Simulation summary

scalar-relativistic LDA predicts that an isolated neutral Zr–Hg atom pair (zero of energy at infinitely separated atoms, lowest electronic state obtained) (remark: not checked against measurements) has a pair interaction energy at an interatomic distance of 2.4 Å of -0.383 eV, a pair interaction energy at an interatomic distance of 2.6 Å of -0.796 eV and a pair interaction energy at an interatomic distance of 2.8 Å of -0.859 eV.